Computed values

Sn3PbTe4 (Pm-3m, #221) / optB88-vdW / energy relative to the composition-weighted average of PbTe and SnTe in their Fm-3m forms 2.268 meV atom⁻¹